First-principles data

| formula | system | method | remark | NQCC C_Q for ¹⁷O [MHz] |
|---|---|---|---|---|
| InGaZnO4 in the amorphous phase | O atom (bonded to 2 Ga and 1 Zn; 3.00 Å from the defect) at interstitial H (charge -1; as H on metal; nearest metals Ga at 1.7 Å, Zn at 1.7 Å, Zn at 2.8 Å, Ga at 3.1 Å and Zn at 3.2 Å) | LAK on r2SCAN geometries | such values missed their lab check; a learned potential made the glass; usually not the lowest form at this charge; the sign means little, as η is near 1 | -2.52 |